{"compound": "F on O's site in a stack of amorphous HfO2 between Ti3AlC(001) electrodes", "system": "1.8 Å from the electrode's outer plane at interface 1, at a site bonded to 1 Al + 2 Hf, 7.2×10¹³ per cm²", "method": "PBEsol", "remark": "one site in one model", "number of Bader electrons that the electrode gains from the defect": 0.27, "Bader charge of the F atom [e]": -0.92}
{"compound": "H interstitial in a TiN(001)/amorphous ZrO2/TiN(001) stack containing 5.2 additional O per nm²", "system": "interface 1, 2.0 Å from the electrode's surface plane, 8.6×10¹³ /cm²", "method": "PBEsol", "remark": "one site in one model", "number of Bader electrons that the electrode gains from the defect": 0.32, "Bader charge of the H atom [e]": 0.59}